First-principles data

Q: What does DFT (r2SCAN) give for Ti2CS in P63/mmc?
A: The net magnetization is 0.00 Bohr magnetons per atom.

Task: estimate the r2SCAN+rVV10 result for As2Te2S in P21/c.
Answer: net magnetization 0.00 Bohr magnetons per atom

Task: estimate the DFT (r2SCAN) result for GaSiO3 in P43212.
Answer: net magnetization 0.00 Bohr magnetons per atom

Task: estimate the DFT (r2SCAN) result for ferroelectric orthorhombic ZrO2.
Answer: net magnetization 0.00 Bohr magnetons per atom

Task: estimate the r2SCAN+U result for V3W2O12 in Pbcn.
Answer: net magnetization 0.18 Bohr magnetons per atom

Q: What does DFT (r2SCAN) give for Co3Sn7 in Im-3m?
A: The net magnetization is 0.00 Bohr magnetons per atom.

Q: What does DFT (r2SCAN) give for SbP3O9 in Cc?
A: The net magnetization is 0.00 Bohr magnetons per atom.

Q: What does DFT (r2SCAN) give for Mn3NiP2 in Pmc21?
A: The net magnetization is 0.83 Bohr magnetons per atom.